First-principles data

- ZrSiO4 (zirconium(IV) silicate) (I41/amd), complex formed by interstitial hydrogen and a zirconium vacancy defect, charge -3: r2SCAN (remark: such values missed their lab check, which had only other elements) initial-state Zr 3d binding-energy shift from the perfect crystal (one atom 3.2 Å from the defect's centre) -0.86 eV, initial-state Zr 3d binding-energy shift from the perfect crystal (one atom 4.1 Å from the defect's centre) -1.25 eV
- HfZrO4 (Pc), C on O's site next to Ti on Hf's site, polar orthorhombic phase, Hf and Zr in alternate (001) planes, charge -2, on the O site with 2 Hf at 2.12 to 2.24 Å and 2 Zr at 2.15 to 2.26 Å: r2SCAN (remark: such values missed their lab check, which had only other elements) initial-state Zr 3d binding-energy shift from the perfect crystal (one atom 2.6 Å from the defect's centre) -0.96 eV, initial-state Hf 4f binding-energy shift from the perfect crystal (one atom 2.7 Å from the defect's centre) -0.70 eV, initial-state Zr 3d binding-energy shift from the perfect crystal (one atom 2.9 Å from the defect's centre) -0.79 eV
- monoclinic zirconium(IV) oxide, complex formed by an oxygen vacancy defect and substitutional chlorine on the oxygen site, charge -1, on the O site with 3 Zr at 2.05 to 2.16 Å: r2SCAN (remark: such values missed their lab check, which had only other elements) initial-state Zr 3d binding-energy shift from the perfect crystal (one atom 4.3 Å from the defect's centre, the higher in value of 2 sorts there) -0.33 eV, initial-state Zr 3d binding-energy shift from the perfect crystal (one atom 5.1 Å from the defect's centre) -0.49 eV